Simulation summary

- Ge₃MgO₄ (No. 107): r2SCAN+rVV10 volume 14 Å³ per atom
- Ba₂IrO₄ (No. 139), (110)-plane biaxial strain: -0.5%: PET-MAD-S 1.6 (machine-learned potential) volume 15 Å³ per atom
- As₃B₄GaPSb (No. 1), uniaxial [100] strain of -0.8%: r2SCAN meta-GGA volume 16 Å³ per atom
- CaCdAg4 (F-43m): r2SCAN meta-GGA volume 20 Å³ per atom